First-principles data

| formula | symmetry | case | method | result |
|---|---|---|---|---|
| PdSe2 | P21/c | at 600 K | r²SCAN+rVV10 | 50% thermal conductivity accumulation frequency at 100 nm grain size 57 1/cm; 90% thermal conductivity accumulation frequency at 100 nm grain size 173 1/cm |
| C12H6MnN2O4 | #15 | - | r²SCAN+rVV10 | maximum phonon wavenumber 3209 1/cm; average phonon wavenumber 973 1/cm; Debye temperature from the mean phonon frequency 1867 K; maximum phonon gap 1520 1/cm; ZPE 181.0 meV atom⁻¹; heat capacity per unit mass at constant volume and 298 K 0.870 J/(g K) |
| CaGa4O7 | #15 | - | r²SCAN | F_vib(50 K) 70 meV atom⁻¹; F_vib(100 K) 68 meV atom⁻¹; F_vib(200 K) 58 meV atom⁻¹; F_vib(298 K) 42 meV atom⁻¹; F_vib(600 K) -45 meV atom⁻¹; F_vib(1000 K) -214 meV atom⁻¹ |
| TaPtAl | #216 | - | r²SCAN | square root of the per-axis mean-square displacement (MSD) of Ta at 298 K 0.054 Å; square root of the per-axis mean-square displacement (MSD) of Pt at 298 K 0.056 Å; square root of the per-axis mean-square displacement (MSD) of Al at 298 K 0.069 Å |
| SrCa3S4 | #65 | 600 K | r²SCAN | lattice thermal conductivity κL of an individual 100 nm crystallite along the a axis 3.2 W/m·K; phonon thermal conductivity in the b direction inside one 100 nm grain 2.8 W/m·K; κL ∥ c (within one 100 nm grain) 3.7 W/m·K |
| Bi2ZnPdO6 | #146 | - | r²SCAN | band center of the strongest IR absorption 201 1/cm; absolute infrared intensity of the most intense band 1334 km/mol; summed IR intensity ΣI_IR 8383 km/mol; highest polar LO phonon frequency 617 1/cm |
| CsMnAs | #129 | - | r²SCAN+rVV10 | maximum phonon wavenumber 230 1/cm; highest long-wavelength LO phonon frequency ωLO 230 1/cm; average phonon wavenumber 124 1/cm; Debye temperature from the mean phonon frequency 237 K; maximum phonon gap 0 1/cm; ZPE 23.0 meV atom⁻¹ |
| AgSnO(AsO4) | #15 | 300 K | r²SCAN | cubic anharmonic force as a percentage of the harmonic force at classical thermal displacements 16; percentage contribution of four-phonon processes to the scattering of heat-carrying phonons 19; off-diagonal contribution to lattice thermal conductivity in percent 19 |